First-principles data

otherwise H-covered Si0.5Ge0.5(001)-2×1, strained to the lattice of Si (−2.0%), reaction SiHCl3(g) → SiHCl2* + Cl* (dissociative adsorption) at the two atoms of one dimer (bare Si and bare Si), 2.36 nm² cell by r²SCAN+rVV10 (remark: one random arrangement of the alloy) => d(Si-Si) of the new bond, product 2.34 Å, length of the newly formed Cl-Si bond in the product 2.08 Å
clean Si(001)-(2×1) surface, reaction SiH2Cl2(g) → SiHCl2* + H* (dissociative adsorption) at neighbouring atoms of two dimers in one row (bare Si and bare Si), 2.36 nm² supercell by r²SCAN+rVV10 (remark: the path was followed in a higher electronic state) => d(Si-Si) of the new bond, product 2.33 Å, length of the newly formed H-Si bond in the product 1.49 Å
H-covered 4H-SiC(11-20), reaction SiHCl(g) + H* → SiH2Cl* (insertion in a surface bond) at a surface Si atom, 1.07 nm² cell by r²SCAN+rVV10 => d(Si-Si) of the new bond, product 2.37 Å, length of the newly formed Si-H bond in the product 1.48 Å
Si(001)-(2×1):H with one As atom in the nearest like top-layer position not directly bonded to the reaction site, which is itself not part of the H coverage, reaction SiH2Cl2(g) → SiH2Cl* + Cl* (dissociative adsorption) at the two atoms of one dimer (bare Si and bare Si), no hydrogen adsorbed on arsenic, 2.36 nm^2 supercell by r²SCAN+rVV10 => d(Si-Si) of the new bond, product 2.34 Å, length of the newly formed Cl-Si bond in the product 2.08 Å